[r2SCAN molecular dynamics] reorganized amorphous Si3N4 network with fluorine and NH present, recoil ejection of Si from the surface, PKA: Si with 4 Si–N bonds to the surface, depth from topmost atom: 1.73 Å, E_PKA = 18.44 eV, direction: outward normal, cell: 1.16 nm², temperature: 0 K, one trajectory (remark: a learned potential made the glass): force pulling the Si back (at 4.94 fs) = 11.61 eV/Å, force pulling the Si back (at 10.74 fs) = 2.80 eV/Å, force pulling the Si back (at 17.17 fs) = 2.97 eV/Å, force pulling the Si back (at 22.92 fs) = 3.18 eV/Å, force pulling the Si back (at 30.52 fs) = 4.57 eV/Å, force pulling the Si back (at 39.32 fs) = 3.68 eV/Å